Calculated properties

Q: What does MACE-MPA-0 (machine-learned potential) give for trigonal Ni2PtI9 (P3) (remark: doubtful: the cell and its end members may not have kept one structure)?
A: The energy of mixing from PtI3 and NiI3 in the P321 structure is -12.05 meV/atom.